[r2SCAN+rVV10] OH-terminated α-cristobalite SiO₂(101) with 4.9 OH nm⁻² as single silanols, reaction O-H* + Mg(EtCp)2 → O-Mg(EtCp)* + EtCpH (first ligand exchange), 1.63 nm² supercell (remark: not checked against measurements; a ligand has slipped in that state): reactant Ead (negative for exothermic adsorption) = -1.03 eV